Simulation summary

compound & space group & method & result \\
\hline
rhombohedral Sn$_2$PbBr$_6$ & R$\bar{3}$m, #166 & r²SCAN+rVV10 shifted to the HSE06 gap & ordinary index n$_o$ at 589 nm (E ⊥ c) 2.44; refractive index along the c axis at 589 nm 2.35 \\
monoclinic Ba$_3$Si$_2$P$_4$ & C2/c, #15 & r²SCAN+rVV10 & splitting of the top two valence bands 0.08 eV \\
rhombohedral Ag$_9$Mg$_2$Sr & R$\bar{3}$m, #166 & DFT (r2SCAN) & ε″ (interband, 0.5 eV) 116; ε″ (interband, 0.75 eV) 57; ε″ (interband, 1 eV) 39; ε″ (interband, 1.25 eV) 18; ε″ (interband, 1.5 eV) 11; ε″ (interband, 2 eV) 4.4 \\
PdAuGa4 & I41/amd & DFT (r2SCAN) & DOS at the Fermi level 0.35 per eV per atom \\
orthorhombic Pd$_3$Yb$_2$Ge$_5$ & Ibam, #72 & DFT (r2SCAN) & plasma energy 2.92 eV; r.m.s. Fermi speed 3.65 ×10⁵ m/s; ρ$_0$ × λ 22.6 ×10⁻¹⁶ Ω m²; minimum plasma frequency 2.76 eV; largest principal value of ω$_p$ 3.13 eV; ρλ product along the best axis 20.0 ×10⁻¹⁶ Ω m² \\
orthorhombic C$_6$H$_4$N$_4$S & Pbcn, #60 & r²SCAN+rVV10 & conduction-band density-of-states effective mass 4.2 m_e; N$_c$ at 300 K 2.2e+20 cm⁻³; E$_{CB2}$ − E$_{CB1}$ 0.00 eV; hole effective mass 3.5 m_e; hole DOS effective mass 5.8 m_e; N$_V$ (300 K) 3.5e+20 cm⁻³ \\
hexagonal Al$_5$Mg$_4$ & P6$_3$/mmc, #194 & DFT (r2SCAN) & E$_{form}$ 0.1 eV atom⁻¹ \\
monoclinic TmHo$_2$Tl$_3$Se$_6$ & C2/m, #12 & r²SCAN+rVV10 & n(Tl 6s) per atom summed over filled states 1.9; occupied Tl 6s band center relative to the valence band maximum -5.04 eV; n(Tl 6p) per atom summed over filled states 0.9; n(Ho 5d) per atom summed over filled states 1.8; n(Tm 5d) per atom summed over filled states 1.8; n(Se 4p) per atom summed over filled states 4.6 \\
monoclinic Ga$_3$Ni$_2$Y$_2$ & C2/m, #12 & DFT (r2SCAN) & minimum Ni–Ga interatomic distance 2.44 angstrom; minimum Y–Ni interatomic distance 2.84 angstrom \\
Ni5Rh6Pt & Cmmm & DFT (r2SCAN) & net magnetic moment μ 0.8 Bohr magnetons per atom \\
tetragonal AgGeTeSe & P4mm, #99 & r²SCAN+rVV10 & intensity reflection coefficient at 450 nm 41 %; intensity reflection coefficient at 550 nm 47 %; intensity reflection coefficient at 633 nm 29 %; intensity reflection coefficient at 650 nm 27 % \\
Nb3V3Sb2 & R32 & DFT (r2SCAN) & DOS at the Fermi level 0.42 per eV per atom \\
TlCaCrCl6 & P-31c & r²SCAN+U+rVV10 & chromium electric field gradient (V$_{zz}$) -0.121 ×10²¹ V/m²; Cr quadrupolar asymmetry parameter η$_Q$ 0.01; modulus of the chromium nuclear quadrupole coupling e²Qq/h 0.440 MHz; Cr NQR frequency ν$_{NQR}$ (highest line) 0.220 MHz; chlorine electric field gradient (V$_{zz}$) 11.3 ×10²¹ V/m²; Cl quadrupolar asymmetry parameter η$_Q$ 0.44 \\
trigonal TaSrAsO$_6$ & P312, #149 & r²SCAN + spin-orbit coupling & electronic band gap at the r2SCAN+SOC level 3.23 eV \\
monoclinic WMgSr$_2$O$_6$ & P2$_1$/c, #14 & DFT (r2SCAN) & modulus of the magnesium nuclear quadrupole coupling e²Qq/h 0.442 MHz; Mg NQR frequency ν$_{NQR}$ (highest line) 0.124 MHz; tungsten electric field gradient (V$_{zz}$) 1.47 ×10²¹ V/m²; W quadrupolar asymmetry parameter η$_Q$ 0.45 \\
orthorhombic PtNb$_6$C$_4$ & Cmcm, #63 & DFT (r2SCAN) & mean Nb Bader volume 12.4 Å³; mean Pt Bader volume 23.4 Å³; mean C Bader volume 11.8 Å³ \\